DFT results

compound & symmetry & system & theory & remark & result \\
\hline
4H-SiC & P6_3mc & Mg_Si-Be_Si, ground-state structure at each charge state q & HSEsol & the spin is unsure; not checked against measurements & lowest diagonal component of the elastic dipole tensor in its principal axes, for charge state -2 and a Fermi level at the valence band edge (positive if it swells the crystal) -9.6 eV; intermediate principal component of the defect elastic dipole in charge state -2, Fermi energy at the valence-band maximum, positive for a defect that expands the host 12.6 eV; largest eigenvalue of the defect force-dipole tensor at charge -2, with the Fermi level at the valence band edge (positive when the defect expands the lattice) 20.2 eV \\
cubic Sc2O3 & - & C_i, most stable configuration on the diffusion path & PBEsol & a rival form or path lies close; not checked against measurements & lowest diagonal component of the elastic dipole tensor in its principal axes, for charge state -2 and a Fermi level at the valence band edge (positive if it swells the crystal) 7.3 eV; intermediate principal component of the defect elastic dipole in charge state -2, Fermi energy at the valence-band maximum, positive for a defect that expands the host 9.1 eV; largest eigenvalue of the defect force-dipole tensor at charge -2, with the Fermi level at the valence band edge (positive when the defect expands the lattice) 20.9 eV \\
α-Al2O3 & R-3c & N on O's site next to Zr on Al's site, in its lowest form at each charge & HSE06 & the supercell may bias an open shell's anisotropy; not checked against measurements & lowest diagonal component of the elastic dipole tensor in its principal axes, for charge state -1 and a Fermi level at the valence band edge (positive if it swells the crystal) 14.5 eV; intermediate principal component of the defect elastic dipole in charge state -1, Fermi energy at the valence-band maximum, positive for a defect that expands the host 27.6 eV; largest eigenvalue of the defect force-dipole tensor at charge -1, with the Fermi level at the valence band edge (positive when the defect expands the lattice) 31.3 eV \\
cubic C & Fd-3m & Hf_C, ground-state structure at each charge state q & DD-r²SCAN & - & P_min (q = 0), lowest principal value of the elastic dipole tensor P_ij (P > 0 for expansion) 21.8 eV; P_2 (q = 0), elastic dipole tensor eigenvalue with P_1 ≤ P_2 ≤ P_3 (positive for expansion) 58.7 eV; highest principal component of the elastic dipole tensor, P_max (charge state 0, positive for expansion of the host) 58.7 eV \\
monoclinic ZrO2 & P2_1/c & Sc_Zr-F_O, ground-state structure at each charge state q & DD-r²SCAN & not checked against measurements & P_min (q = 0), lowest principal value of the elastic dipole tensor P_ij (P > 0 for expansion) -3.3 eV; P_2 (q = 0), elastic dipole tensor eigenvalue with P_1 ≤ P_2 ≤ P_3 (positive for expansion) -0.2 eV; highest principal component of the elastic dipole tensor, P_max (charge state 0, positive for expansion of the host) 1.2 eV \\
rocksalt MgO & - & V_Mg-Ti_Mg, ground-state structure at each charge state q & r2SCAN & not checked against measurements & P_min (q = 0), lowest principal value of the elastic dipole tensor P_ij (P > 0 for expansion) -0.5 eV; P_2 (q = 0), elastic dipole tensor eigenvalue with P_1 ≤ P_2 ≤ P_3 (positive for expansion) 0.9 eV; highest principal component of the elastic dipole tensor, P_max (charge state 0, positive for expansion of the host) 2.2 eV \\
Si2N2O & Cmc21 & B on Si's site next to P on Si's site, in its lowest form at each charge & r2SCAN & not checked against measurements & P_min (q = 0), lowest principal value of the elastic dipole tensor P_ij (P > 0 for expansion) -11.8 eV; P_2 (q = 0), elastic dipole tensor eigenvalue with P_1 ≤ P_2 ≤ P_3 (positive for expansion) -7.6 eV; highest principal component of the elastic dipole tensor, P_max (charge state 0, positive for expansion of the host) 2.6 eV \\
β-Ga2O3 & - & S_O-Fe_Ga, ground-state structure at each charge state q & r2SCAN & the supercell may bias an open shell's anisotropy; not checked against measurements & P_min (q = 0), lowest principal value of the elastic dipole tensor P_ij (P > 0 for expansion) 11.7 eV; P_2 (q = 0), elastic dipole tensor eigenvalue with P_1 ≤ P_2 ≤ P_3 (positive for expansion) 13.9 eV; highest principal component of the elastic dipole tensor, P_max (charge state 0, positive for expansion of the host) 19.4 eV \\
rhombohedral perovskite AlLaO3 & - & substitutional vanadium on the Al site, ground-state structure at each charge state q & r2SCAN & rough, as the host's stress is far from linear; the supercell may bias an open shell's anisotropy; not checked against measurements & lowest diagonal component of the elastic dipole tensor in its principal axes, for charge state +1 and a Fermi level at the valence band edge (positive if it swells the crystal) 3.2 eV; intermediate principal component of the defect elastic dipole in charge state +1, Fermi energy at the valence-band maximum, positive for a defect that expands the host 4.6 eV; largest eigenvalue of the defect force-dipole tensor at charge +1, with the Fermi level at the valence band edge (positive when the defect expands the lattice) 5.7 eV \\
zincblende GaAs & - & Na_Ga, ground-state structure at each charge state q & HSE06 & the spin is unsure & P_min (q = 0), lowest principal value of the elastic dipole tensor P_ij (P > 0 for expansion) 5.0 eV; P_2 (q = 0), elastic dipole tensor eigenvalue with P_1 ≤ P_2 ≤ P_3 (positive for expansion) 6.3 eV; highest principal component of the elastic dipole tensor, P_max (charge state 0, positive for expansion of the host) 8.1 eV \\
wurtzite ZnO & P6_3mc & Os_Zn, ground-state structure at each charge state q & HSEsol & the spin is unsure; not checked against measurements & lowest diagonal component of the elastic dipole tensor in its principal axes, for charge state +1 and a Fermi level at the valence band edge (positive if it swells the crystal) 3.4 eV; intermediate principal component of the defect elastic dipole in charge state +1, Fermi energy at the valence-band maximum, positive for a defect that expands the host 8.0 eV; largest eigenvalue of the defect force-dipole tensor at charge +1, with the Fermi level at the valence band edge (positive when the defect expands the lattice) 14.0 eV \\
zincblende BAs & - & Br_i, most stable configuration on the diffusion path & HSE06 & not checked against measurements & lowest diagonal component of the elastic dipole tensor in its principal axes, for charge state +1 and a Fermi level at the valence band edge (positive if it swells the crystal) 10.9 eV; intermediate principal component of the defect elastic dipole in charge state +1, Fermi energy at the valence-band maximum, positive for a defect that expands the host 15.5 eV; largest eigenvalue of the defect force-dipole tensor at charge +1, with the Fermi level at the valence band edge (positive when the defect expands the lattice) 51.3 eV \\
wurtzite GaN & - & Os_Ga, ground-state structure at each charge state q & DD-r²SCAN & not checked against measurements & lowest diagonal component of the elastic dipole tensor in its principal axes, for charge state +1 and a Fermi level at the valence band edge (positive if it swells the crystal) 1.4 eV; intermediate principal component of the defect elastic dipole in charge state +1, Fermi energy at the valence-band maximum, positive for a defect that expands the host 6.8 eV; largest eigenvalue of the defect force-dipole tensor at charge +1, with the Fermi level at the valence band edge (positive when the defect expands the lattice) 6.8 eV \\
monoclinic HfO2 & P2_1/c & Sn_Hf-Ba_Hf, ground-state structure at each charge state q & r2SCAN & the supercell may bias an open shell's anisotropy; not checked against measurements & lowest diagonal component of the elastic dipole tensor in its principal axes, for charge state -1 and a Fermi level at the valence band edge (positive if it swells the crystal) 18.2 eV; intermediate principal component of the defect elastic dipole in charge state -1, Fermi energy at the valence-band maximum, positive for a defect that expands the host 24.6 eV; largest eigenvalue of the defect force-dipole tensor at charge -1, with the Fermi level at the valence band edge (positive when the defect expands the lattice) 37.5 eV \\
alpha-quartz SiO2 & P3221 & S on O's site next to interstitial Na, in its lowest form at each charge & r2SCAN & the supercell may bias an open shell's anisotropy; not checked against measurements & P_min (q = 0), lowest principal value of the elastic dipole tensor P_ij (P > 0 for expansion) 4.3 eV; P_2 (q = 0), elastic dipole tensor eigenvalue with P_1 ≤ P_2 ≤ P_3 (positive for expansion) 10.4 eV; highest principal component of the elastic dipole tensor, P_max (charge state 0, positive for expansion of the host) 14.9 eV \\
tetragonal GeO2 & - & Pd_Ge, ground-state structure at each charge state q & r2SCAN & the supercell may bias an open shell's anisotropy; not checked against measurements & lowest diagonal component of the elastic dipole tensor in its principal axes, for charge state -1 and a Fermi level at the valence band edge (positive if it swells the crystal) 7.8 eV; intermediate principal component of the defect elastic dipole in charge state -1, Fermi energy at the valence-band maximum, positive for a defect that expands the host 14.2 eV; largest eigenvalue of the defect force-dipole tensor at charge -1, with the Fermi level at the valence band edge (positive when the defect expands the lattice) 20.8 eV \\